Calculated properties

Task: estimate the r²SCAN result for FrCsMnF5 (Pmmm).
Answer: incompressibility 24 GPa

Task: estimate the PET-OMat-S (machine-learned potential) result for Nb2MnPd9 (P4/mmm).
Answer: incompressibility 170 GPa